Q: What does HSE06 give for Cd substituting for Zn (site 1 of 2) in MgZn3Se4 (space group I-42m) (1 in 12)?
A: The computed widest gap near the Fermi level is 2.546 eV and the computed gap between filled and empty levels is 2.546 eV.

Q: What does PBEsol give for the (100) surface of HfNb2VC4 (space group I4/mmm) (8.9 Å film)?
A: The surface energy is 1.56 J/m².

Task: estimate the LDA result for intermetallic Mg10Ag12CdPb (space group C2/m, No. 12) (remark: doubtful: it includes the strain energy of another functional's geometry).
Answer: formation energy -0.22 eV per atom

Task: estimate the vdW-DF-C09 result for the (110) intermetallic NbAu4 surface (space group I4/m, No. 87) (slab thickness = 13.5 Å).
Answer: density of states within about 0.2 eV of the Fermi level 0.632 states/eV per atom

Q: What does PBEsol give for neutral V(Bi) in Au3InSbBi (space group P2_1/m, No. 11) (24-site supercell)?
A: The density of states within about 0.4 eV of the Fermi level is 0.410 states/eV per atom.

Task: estimate the HSE06 result for a neutral Al-on-Ti antisite in Ti2MoAl (space group P4/mmm) (32-atom cell).
Answer: density of states within about 0.4 eV of the Fermi level 0.482 states/eV per atom

Q: What does r²SCAN give for the (11-20) Ta2Mo2CN surface (space group P-3m1, No. 164) (slab thickness = 9.3 Å)?
A: The computed band gap is 0.00 eV.

Task: estimate the rev-vdW-DF2 result for the (101) intermetallic Y5Pd4In surface (space group P4/mmm, No. 123) (slab thickness = 13.7 Å).
Answer: work function 3.88 eV